We ran transition-state theory on r2SCAN+rVV10 (no better than guessing on published processes) on the initial uptake of dimethylbis(methylcyclopentadienyl)hafnium with no inhibitor on clean Pt(111) vs. amorphous SiO2 with 4.1 OH/nm² (precursor at 10 Pa) (remark: this method missed its lab check on sticking probabilities; first steps on ideal surfaces, not a film's selectivity; one patch of a glass that a learned potential made; the slab has a lower form; this approach missed its lab check on selectivity; uptake on Pt(111) may be too high) and found that its log10 of the ratio of the uptake rate on Pt(111) to that on SiO2 at 150 °C is 0.7, its log10 of the ratio of the uptake rate on Pt(111) to that on SiO2 at 250 °C is 1.7 and its log10 of the ratio of the uptake rate on Pt(111) to that on SiO2 at 350 °C is 2.4.